Computed values

When the reaction HBr(g) → Br(surface) + 1/2 H2(g) on initially bare Pt(111), after adsorbing 7.5 Br per nm² (0.80 nm² cell) is calculated with RPBE//r2SCAN+rVV10 (remark: r2SCAN+rVV10 missed its lab check; a rebuilt layer, which a real surface needn't reach; r2SCAN+rVV10's magnetism here may be an artefact), the average ΔE of reaction over the coverage range from zero to the present coverage is -0.27 eV.
When Sc(acac) adsorbed on Al/Sc-terminated Al3Sc(111) (acac: acetylacetonate) is calculated with rev-vdW-DF2 (remark: this method missed its lab check), the energy of formation from Sc(s), CH4(g), H2O(g) and H2(g) is 1.99 eV.
We ran r2SCAN ΔSCF on a Ga atom (neighbours O at 1.87, 1.88, 2.09 and 2.10 Å; H at 1.62 Å; nearest metal Ga at 3.03 Å; 1.62 Å from the defect) at an O vacancy holding two H (charge 0; as two H on metals; the missing O was bonded to 3 Ga; nearest metals Ga at 1.8 Å, Ga at 1.8 Å, Ga at 2.5 Å, Ga at 3.1 Å and Ga at 3.5 Å) in amorphous Ga2O3 (remark: not checked against measurements; a learned potential made the glass) and found that its Ga 2p binding energy relative to the average for gallium in the defect-free film is 0.60 eV.
When an N atom (in AlCl2H5HfN3; bonded to 2 H, Al and Hf) of the adsorbed product of the step Hf-N-H* + AlCl3 → Hf-N-AlCl2* + HCl (earlier: HfCl4 binds at N-H and loses Cl as HCl, then NH3 replaces the grafted group's Cl with NH2, releasing HCl (three times)) on (0001) face of beta-Si3N4 bearing 6.0 NH2 and 6.0 NH species per square nanometre (surface concentration Γ = 0.67 nm⁻²) is calculated with r2SCAN ΔSCF on r2SCAN+rVV10 geometries (remark: its lab check passed, but had no case like this; the product may have lower forms), the binding energy E_b of the nitrogen 1s level with respect to the vacuum level of the surface without adsorbates (calibrated to one measured line) is 402.11 eV, the N 1s binding energy shift relative to the substrate peak is 1.69 eV, the N 1s core-level shift excluding final-state screening, relative to the same line of the substrate is 0.69 eV and the final-state term of ΔE_B(N 1s) relative to the substrate peak is 1.00 eV.
We ran r2SCAN with spin–orbit coupling + a Boltzmann size-effect model on alpha-MoSi2 (space group I4/mmm) (averaged over orientations, single crystal with fully diffuse surfaces) (remark: not checked against measurements; its bulk resistivity comes from a calculation that missed its lab check) and found that its electrical resistivity as a 5 nm thin film at 295 K is 70.3 uOhm cm, its electrical resistivity as a 10 nm thin film at 295 K is 45.3 uOhm cm, its electrical resistivity as a 20 nm thin film at 295 K is 31.3 uOhm cm and its electrical resistivity as a 50 nm thin film at 295 K is 22.0 uOhm cm.
When the reaction SiMe3(NMe2) → C5H14NSi* + H* (by C-H scission, with the H going to the surface's N; SiMe3(NMe2) = (dimethylamino)trimethylsilane) on bare TiN(100) surface (A = 1.16 nm², P = 10 Pa) is calculated with transition-state theory on r2SCAN+rVV10 (remark: this method missed its lab check on sticking probabilities; with estimated vibrations), the log10 of the frequency factor for reaction of the adsorbed molecule in s⁻¹ at 250 °C is 12.3 and the log k (base 10, k in s⁻¹) for the surface reaction from the adsorbed state at 250 °C is 3.2.
We ran detailed balance with unit sticking on optB88-vdW//rev-vdW-DF2 on ScCp2Cl adsorbed on Sc/Si-terminated ScSi(010) (axes c < a < b) (remark: the same calculation in rev-vdW-DF2 missed its lab check on binding energies) and found that its log10 k_des (s⁻¹) at 200 °C is -8.8, its log10 k_des (s⁻¹) at 300 °C is -4.0 and its log10 k_des (s⁻¹) at 400 °C is -0.8.
When wurtzite GaN with Ca on 8.33% of the cation sites and Zr on 8.33% of the cation sites ((0001) film at -2% biaxial strain, one quasi-random Ga40Ca4Zr4N48 cell) is calculated with DFT (PBEsol) (remark: not checked against measurements), the longitudinal acoustic velocity along c (open circuit) is 7.41 km s⁻¹.
We ran HISS on N_O near the a-SiO2/a-InGaZnO4 interface (model 2) (6.4 angstroms inside the InGaZnO4 (amorphous) from interface 1) (remark: one site in one model; a metastable level in HSE06; the glass itself may hold the carrier; includes a wider rearrangement of the stack; an unsure charge correction; the same calculation in HSE06 missed its lab check) and found that its (+4/+3) charge transition level above the a-InGaZnO4 VBM is 2.87 eV.
When the reaction OH* → H* + O* on Co/Si-terminated CoSi(100) is calculated with optB88-vdW//rev-vdW-DF2 (remark: the same calculation in rev-vdW-DF2 missed its lab check), the activation energy (E_a) relative to the adsorbed reactant state is 1.20 eV.
We ran r2SCAN meta-GGA on aluminum nitride (space group P6_3mc, no. 186) (wurtzite, equibiaxial tensile strain in the (11-20) plane, out-of-plane stress relaxed) and found that its mean in-plane true stress σ_∥ (biaxial ε = 12%) is 38.9 GPa, its mean in-plane true stress σ_∥ (biaxial ε = 14%) is 41.4 GPa, its mean in-plane true stress σ_∥ (biaxial ε = 16%) is 42.4 GPa, its mean in-plane true stress σ_∥ (biaxial ε = 18%) is 42.3 GPa and its mean in-plane true stress σ_∥ (biaxial ε = 20%) is 21.4 GPa.
We ran r2SCAN-D4//ωB97X-D3(BJ) on the dissociative attachment of a free electron to WHF5 (gas phase, products WHF4⁻ and F) (remark: not checked against measurements) and found that its 0 K thermochemical limit for the reaction is 2.60 eV.
When a B substitutional on O (B_O) in alpha-quartz germania (space group P3_121, no. 152) is calculated with DD-RSH-CAM (remark: a charge may not be stable; the host's gap may be too wide), the trap level E_t − E_v (-/3-) is 8.65 eV and the trap depth E_c − E_t (-/3-) is 0.01 eV.
When a C substitutional on O paired with a N substitutional on O (C_O–N_O) in monoclinic hafnia (space group P2_1/c, no. 14) (charge +3, on the O site with 3 Hf at 2.04 to 2.14 Å, atom: Hf with 5 O at 2.00 to 2.11 Å, 1 N at 2.33 Å and 1 C at 2.47 Å, 2.3 Å from the defect) is calculated with HSE06 ΔSCF on r2SCAN geometries (remark: such values missed their lab check, which had only other elements; the frozen core may make Hf's shifts 10 to 20% too large), the Hf 4f core-level shift (CLS) referenced to the ideal bulk crystal is 1.02 eV.
We ran HSE06 hybrid DFT on missing oxygen atom in amorphous Ga-Zn oxide with an Ga-to-Zn atomic ratio of 2:1 (17-site average, 2 Ga + 1 Zn around O) (remark: a learned potential made the glass; not checked against measurements; the RPA puts such levels lower in energy) and found that its +2/0 transition level below the conduction band, with both charges kept at one site is 0.56 eV.
When an O atom (neighbours Ga at 1.82 Å (which has 4 O), Zn at 1.89 Å (3 O), In at 2.23 Å (6 O); 2.67 Å from the defect) at an O vacancy (charge 0; the missing O was bonded to 1 Ga and 2 Zn; nearest metals Zn at 1.5 Å, Ga at 1.7 Å, Zn at 1.9 Å, Zn at 3.2 Å and Zn at 3.5 Å) in amorphous InGaZnO4 generated with a cooling rate of 3 K/ps is calculated with LAK ΔSCF on r2SCAN geometries (remark: not checked against measurements; a learned potential made the glass), the O 1s binding energy relative to the average for oxygen in the defect-free film is -0.21 eV.
When a single C adatom on bare MgO(100) is calculated with rev-vdW-DF2 (remark: not checked against measurements), the E_b of the adatom relative to the free atom (negative = bound) is -2.721 eV.
We ran DD-PBE0 on HSE06 geometries on Te on Si's site next to a vacancy of Si in diamond cubic Si (space group Fd-3m) (charge +1, spin 1/2, about Cs symmetry) and found that its total silicon spin population is 0.99 electrons and its total tellurium spin population is 0.01 electrons.
When the band of the skeletal bend at N bonded to two C and Hf (mixed with the skeletal bend at Hf bonded to Ge and three N; N-C stretch of CH3 bonded to N; the highest in wavenumber of 3 such; one mode per cell) at the reacting site after the step Ge-H* + Hf(NEtMe)4 → Ge-Hf(NEtMe)3* + HNEtMe on dimerized Ge(100) slab (2×1 reconstruction, one terminal H per dimer atom) (A_cell = 1.3 nm²) is calculated with DFT (PBEsol) (remark: the product may have lower forms), the harmonic vibrational wavenumber ν̃ is 1135 cm⁻¹.
We ran r2SCAN with a full core hole on the mean spectrum of 8 random O atoms in amorphous In-Ga-Zn oxide (In:Ga:Zn = 2:2:1) (defect-free, quenched sample 3, 1 eV broadening, energy scale calibrated to ZnO's measured peak) (remark: such values missed their lab check; a learned potential made the glass) and found that its O K-edge XANES onset energy at σ = 0.25 Mb is 531.66 eV, its O K-edge XAS centroid (528–548 eV) is 538.47 eV, its energy of the 1st of 2 peaks in the oxygen K-edge X-ray absorption spectrum is 533.5 eV and its E_peak (O K-edge XAS, 2nd of 2 peaks) is 538.2 eV.
We ran HISS on O-vacancy defect near the interface of an amorphous Al2O3 film on amorphous SiO2 (depth 0.5 Å from interface 2 into amorphous Al2O3, site bonded to 3 Al, E_F at VBM(a-Al2O3), relative to gas-phase O2 molecules) (remark: one site in one model; includes a wider rearrangement of the stack; not converged with the cell's size; not checked against measurements) and found that its ΔE_f, charge state +1 is 2.60 eV.
When the reaction Hf* + 4 F* + 3 HCOOH(g) → Hf vacancy + HfF(HCOO)3(g) + 3 HF(g) at a top Hf atom (originally bonded to 6 F) on HfF4(100) surface (A = 1.52 nm² per surface cell) is calculated with RPBE//r2SCAN+rVV10 (remark: r2SCAN+rVV10 missed its lab check on which materials etch), the total reaction energy per atom removed is 1.99 eV.
When NH3 adsorbed on α-quartz SiO2(10-10) with 7.6 vicinal silanols per nm² (coverage 0.76 per nm², intact) is calculated with RPBE-D3//r2SCAN+rVV10 (remark: the same calculation in r2SCAN+rVV10 missed its lab check), the adsorption energy, negative when adsorption is favourable is -0.66 eV.
We ran r2SCAN ΔSCF on r2SCAN+rVV10 geometries on an O atom (in C4H12HfO4; bonded to C and Hf; O-C 1.40 Å, O-Hf 1.92 Å; one of 2 alike) of reacted Hf(OMe)4 (inserted into a surface Ge-Si bond) on Si0.5Ge0.5(100)(2×1) surface with one hydrogen atom bonded to each end of every dimer (surface concentration Γ = 0.82 nm⁻²) (remark: not checked against measurements; one random arrangement of the alloy; other products may be lower) and found that its O 1s binding energy shift relative to O bonded to C and Hf in gas-phase Hf(OMe)4 is -0.41 eV, its initial-state part of the O 1s shift (relative to O bonded to C and Hf in gaseous Hf(OMe)4) is 0.95 eV and its final-state (screening) part of the O 1s shift (relative to O bonded to C and Hf in gaseous Hf(OMe)4) is -1.36 eV.